Computed values

amorphous HfO2 with 6.7 OH per nm², reaction O-H* + acetone → O-(acetone·H)*, 1.19 nm² cell, gas at 10 Pa by transition-state theory on rev-vdW-DF2//r2SCAN+rVV10 (remark: this method missed its lab check on sticking probabilities; a lower path may exist; includes a surface proton's move; one patch of a glass that a learned potential made; the product can fall back, so it assumes a further step that takes 1 s; with estimated vibrations) => log₁₀ of the net reaction rate per surface site (s⁻¹) at 150 °C, side reactions ignored -10.9, log₁₀ of the net reaction rate per surface site (s⁻¹) at 250 °C, side reactions ignored -11.8, log₁₀ of the net reaction rate per surface site (s⁻¹) at 350 °C, side reactions ignored -12.4, log₁₀ of the net reaction rate per surface site (s⁻¹) at 450 °C, side reactions ignored -12.8
bare W(110), reaction HfCp(OMe)3 → C8H13HfO3* + H* (by C-H scission; HfCp(OMe)3 = (cyclopentadienyl)trimethoxohafnium) at a full inhibitor layer of butanethiol (bound by BuSH → C4H9S* + ½ H2; 6.1 per nm²), 1.48 nm² cell, gas at 10 Pa by transition-state theory on rev-vdW-DF2//r2SCAN+rVV10 (remark: not checked against measurements; from a constrained structure, not a true saddle; the final products' energy is unknown; the inhibitors move aside, over an unknown barrier; with estimated vibrations) => log₁₀ of the net reaction rate per surface site (s⁻¹) at 150 °C, side reactions ignored -72.4, log₁₀ of the net reaction rate per surface site (s⁻¹) at 250 °C, side reactions ignored -60.0, log₁₀ of the net reaction rate per surface site (s⁻¹) at 350 °C, side reactions ignored -51.6
TiN(100) (clean surface), reaction MoCl5 → MoCl4* + Cl* at a full inhibitor layer of phenol (bound by phenol → C6H5O* + ½ H2; 5.6 per nm²), 1.78 nm² cell, gas at 10 Pa by transition-state theory on r2SCAN+rVV10 (remark: not checked against measurements; from a constrained structure, not a true saddle; its electronic state is in doubt; the adsorbed precursor is ionized, so this holds only at about one per cell; the final products' energy is unknown; the top may be a constrained point on the way into the layer; with estimated vibrations) => log₁₀ of the net reaction rate per surface site (s⁻¹) at 250 °C, side reactions ignored -36.6, log₁₀ of the net reaction rate per surface site (s⁻¹) at 400 °C, side reactions ignored -28.9, log₁₀ of the net reaction rate per surface site (s⁻¹) at 550 °C, side reactions ignored -24.0
OCH3-terminated α-cristobalite SiO2(101) (4.9 OCH3/nm²), reaction RuO4 → RuO4* (with its Ru=O added across a bond of the surface's Si, which opens), 1.63 nm² cell, gas at 10 Pa by transition-state theory on optB88-vdW//r2SCAN+rVV10 (remark: r2SCAN+rVV10 missed its lab check on sticking probabilities; the product can fall back, so it assumes a further step that takes 1 s; the product is barely a minimum; with estimated vibrations) => log₁₀ of the net reaction rate per surface site (s⁻¹) at 150 °C, side reactions ignored -31.8, log₁₀ of the net reaction rate per surface site (s⁻¹) at 250 °C, side reactions ignored -28.3, log₁₀ of the net reaction rate per surface site (s⁻¹) at 350 °C, side reactions ignored -25.9, log₁₀ of the net reaction rate per surface site (s⁻¹) at 450 °C, side reactions ignored -24.2
clean Ru(0001), reaction [C3H4F3S]* + Hf(NMe2)4 → NMe2* + [C3H4F3S]Hf(NMe2)3 (Hf(NMe2)4 = tetrakis(dimethylamido)hafnium) at a full inhibitor layer of CF3C2H4SH (bound by CF3C2H4SH → C3H4SF3* + ½ H2; 5.7 per nm²), less one molecule per cell,, 1.57 nm² cell, gas at 10 Pa by transition-state theory on r2SCAN+rVV10 (remark: not checked against measurements; a surface atom is drawn up, over an unknown barrier; from a constrained structure, not a true saddle; the final products' energy is unknown; the reference layer relaxed to a lower form; with estimated vibrations) => log₁₀ of the net reaction rate per surface site (s⁻¹) at 150 °C, side reactions ignored -63.4, log₁₀ of the net reaction rate per surface site (s⁻¹) at 250 °C, side reactions ignored -52.6, log₁₀ of the net reaction rate per surface site (s⁻¹) at 350 °C, side reactions ignored -45.2